Calculated properties

WC run on ordered In0.5Ga0.5As0.5Sb0.5 in R3m, no. 160 (remark: doubtful: it includes the strain energy of another functional's geometry) finished: ΔEf = -0.1 eV per atom
DFT-PBE run on ordered Cd0.6Hg0.4S0.8Se0.2 in R3m, no. 160, (11-20)-oriented surface, 4.2-Å-thick slab finished: CBM depth below vacuum = 4.1 eV
PET-MAD-S 1.6 (machine-learned potential) run on ordered Zr0.5Ti0.5Si in Pmn21, no. 31 finished: average volume per atom = 16 Å³/atom
DFT-PBE run on tetragonal Si2W, (001)-oriented surface, 11.7-Å-thick slab finished: electronic density of states near the Fermi level (within about 0.2 eV) = 0.516 states/eV per atom